Simulation summary

ordered Ga0.25Al0.75Sb0.25As0.75 (P3m1) by DFT (PBEsol) → polycrystalline shear modulus in the Voigt-Reuss-Hill approximation 34.49 GPa, E_VRH 87.88 GPa, elastic stiffness c11 113.8 GPa, elastic stiffness c12 44.52 GPa, elastic stiffness c13 32.28 GPa, elastic stiffness c33 137.8 GPa
CdBi2S4 (C2/m) by MACE-MPA-0 (machine-learned potential) → polycrystalline shear modulus in the Voigt-Reuss-Hill approximation 10.62 GPa, E_VRH 28.26 GPa, νH 0.330, polycrystalline longitudinal sound velocity 2.615 km/s, transverse elastic wave velocity in the polycrystal 1.317 km/s, elastic Debye temperature θD 149.4 K
LaNa2ScTe4 (P2/m), lattice parameters set to Na2YScTe4 values by DFT (PBEsol) → polycrystalline shear modulus in the Voigt-Reuss-Hill approximation 20.39 GPa, E_VRH 52.24 GPa, νH 0.281, polycrystalline longitudinal sound velocity 3.581 km/s, transverse elastic wave velocity in the polycrystal 1.976 km/s
FeCo3B4 (Pm) by PET-OMat-S (machine-learned potential) → polycrystalline shear modulus in the Voigt-Reuss-Hill approximation 144.7 GPa, E_VRH 372.3 GPa, νH 0.287, polycrystalline longitudinal sound velocity 8.117 km/s, transverse elastic wave velocity in the polycrystal 4.438 km/s, elastic Debye temperature θD 743.1 K
AuCrS2 (P2/c) by DFT (PBEsol) (remark: not the ground state) → polycrystalline shear modulus in the Voigt-Reuss-Hill approximation 33.67 GPa, E_VRH 89.94 GPa, maximum atom-resolved spin moment 2.708 μ_B, νH 0.336, polycrystalline longitudinal sound velocity 4.333 km/s, transverse elastic wave velocity in the polycrystal 2.154 km/s
AuNi2V2 (P4/mbm) by SevenNet-l3i5 (machine-learned potential) → polycrystalline shear modulus in the Voigt-Reuss-Hill approximation 30.34 GPa, E_VRH 86.03 GPa, elastic stiffness c11 247.6 GPa, elastic stiffness c12 160.7 GPa, elastic stiffness c13 167.6 GPa, elastic stiffness c33 165.8 GPa
CrPRu (Pnma) by SevenNet-l3i5 (machine-learned potential) → polycrystalline shear modulus in the Voigt-Reuss-Hill approximation 48.62 GPa, E_VRH 132.3 GPa, νH 0.360, polycrystalline longitudinal sound velocity 5.357 km/s, transverse elastic wave velocity in the polycrystal 2.502 km/s, elastic Debye temperature θD 355.6 K
In4Co (Ibam) by PET-OMat-S (machine-learned potential) → polycrystalline shear modulus in the Voigt-Reuss-Hill approximation 12.07 GPa, E_VRH 33.67 GPa, νH 0.395, polycrystalline longitudinal sound velocity 3.044 km/s, transverse elastic wave velocity in the polycrystal 1.270 km/s, elastic Debye temperature θD 150.4 K
BeHg3Te4 (I-42m) by DFT (PBEsol) → polycrystalline shear modulus in the Voigt-Reuss-Hill approximation 18.07 GPa, E_VRH 47.92 GPa, elastic stiffness c11 61.10 GPa, elastic stiffness c12 38.44 GPa, elastic stiffness c13 38.37 GPa, elastic stiffness c33 60.09 GPa
ordered In0.5Ga0.5P (Pmm2) by r2SCAN meta-GGA (remark: doubtful: the cell is unstable against strain in DFT) → polycrystalline shear modulus in the Voigt-Reuss-Hill approximation 25.44 GPa, E_VRH 68.67 GPa, νH 0.350, polycrystalline longitudinal sound velocity 4.517 km/s, transverse elastic wave velocity in the polycrystal 2.171 km/s, elastic Debye temperature θD 272.5 K
CuNZr3 (Cmcm) by PET-MAD-S 1.6 (machine-learned potential) → polycrystalline shear modulus in the Voigt-Reuss-Hill approximation 72.32 GPa, E_VRH 182.0 GPa, νH 0.258, polycrystalline longitudinal sound velocity 5.631 km/s, transverse elastic wave velocity in the polycrystal 3.215 km/s, elastic Debye temperature θD 416.4 K
AlIn6P7 (R3m) by PET-OMAD-S (machine-learned potential) → polycrystalline shear modulus in the Voigt-Reuss-Hill approximation 31.78 GPa, E_VRH 82.22 GPa, elastic stiffness c11 115.3 GPa, elastic stiffness c12 44.96 GPa, elastic stiffness c13 37.92 GPa, elastic stiffness c33 125.8 GPa
TaPd2 (Immm) by PET-OMat-S (machine-learned potential) → polycrystalline shear modulus in the Voigt-Reuss-Hill approximation 76.62 GPa, E_VRH 203.8 GPa, νH 0.330, polycrystalline longitudinal sound velocity 4.691 km/s, transverse elastic wave velocity in the polycrystal 2.364 km/s, elastic Debye temperature θD 313.9 K
CoNi2Si3Ti3 (P3m1) by MACE-MPA-0 (machine-learned potential) → polycrystalline shear modulus in the Voigt-Reuss-Hill approximation 35.48 GPa, E_VRH 97.60 GPa, elastic stiffness c11 174.1 GPa, elastic stiffness c12 97.06 GPa, elastic stiffness c13 113.8 GPa, elastic stiffness c33 178.9 GPa
Au3MoNi (C2/c) by EAM (force field) → polycrystalline shear modulus in the Voigt-Reuss-Hill approximation 26.70 GPa, E_VRH 75.67 GPa, νH 0.417, polycrystalline longitudinal sound velocity 3.479 km/s, transverse elastic wave velocity in the polycrystal 1.314 km/s, elastic Debye temperature θD 176.1 K
Co2Fe5 (C2/m) by EAM (force field) → polycrystalline shear modulus in the Voigt-Reuss-Hill approximation 73.84 GPa, E_VRH 194.9 GPa, νH 0.320, polycrystalline longitudinal sound velocity 5.837 km/s, transverse elastic wave velocity in the polycrystal 3.003 km/s, elastic Debye temperature θD 443.5 K